HSE06 run on B₂O₆Pb₃ [C2/m] finished: calculated bandgap = 3.8 eV